First-principles data

Compound  Space group  Case  Functional  Remark  Result
hydroxylated m-HfO2(-111) (2.3 terminal OH nm⁻², 2.3 bridging OH nm⁻²)  -  reaction O-H* + GaCl3 → O-GaCl2* + HCl (first ligand exchange), 1.31 nm² supercell  HSE06-D3(BJ)//r²SCAN+rVV10  not checked against measurements  adsorption energy E_ads of the reactant (negative = exothermic) -2.81 eV; reaction energy from separated reactants to separated products -1.41 eV; reaction energy from isolated reactants to adsorbed products (before desorption) -2.00 eV; E_des of the gas-phase product 0.59 eV
cubic C  #227  substitutional Au (Au_C), M_tot = 1 μ_B at q = +2, M_tot = 2 μ_B at q = +1  HISS  the spin is unsure; such values missed their lab check  classical (Franck-Condon) emission energy for radiative electron capture at charge +2 5.03 eV; vertical optical ionization energy, electron to the conduction band, initial charge state +1 5.48 eV; photon energy of vertical emission on hole capture at charge +1, if radiative 0.54 eV; E_abs for hole photoemission to the valence band from q = +2 (vertical) 0.99 eV
H–Si(100)(2×1) with one Si–H bond per dimer atom  -  band of the rock of CH3 bonded to C (mixed with the rock of CH2 bonded to two C; rock of CH2 bonded to C and Si; one mode per cell) at the reacting site after the step Si-H* + Si(nPr)(OMe)3 → Si-Si(nPr)(OMe)2* + MeOH, cell area 1.2 nm²  GGA-PBEsol  not checked against measurements; the product may have lower forms; rough, from few k-points  in-plane infrared intensity I_x + I_y per cell 16 km/mol
TiCl4 on Al-terminated Al3Ti(110) with 17.1 H atoms per nm² preadsorbed  -  surface cell area 1.4 nm²  RPBE//rev-vdW-DF2  the same calculation in rev-vdW-DF2 missed its lab check on clean surfaces; an adsorbed state may be short-lived; the search may have missed a lower arrangement of the layer  binding energy to the surface (negative if bound) -0.10 eV